When a surface Si atom (bonded to 4 Co and 3 Si, and to Mo of the adsorbate; 1.5 Å below the adsorbate-free surface's top heavy atom) beside reacted MoOCl4 (split into Cl2MoO (on Co and Si), Cl (on Si) and Cl (on Co and Si)) on Si-terminated bare CoSi₂(111) surface (outermost trilayer Si-Co-Si) (adsorbed at a surface density of 0.91 × 10¹⁴ per cm²) is calculated with r²SCAN+rVV10 (remark: other products may be lower), the shortest bond length Si-Co is 2.20 Å, the longest bond length Si-Co is 2.36 Å, the shortest bond length Si-Si is 2.56 Å, the longest bond length Si-Si is 2.61 Å and the bond length Si-Mo (to the adsorbate) is 2.56 Å.